[DFT (r2SCAN)] PtSi/Si(100) interface, with interfacial Li: interfacial energy = 0.488 J/m²
[DFT (r2SCAN)] NiSi2/InGaP2(001) interface: interfacial energy = 0.262 J/m²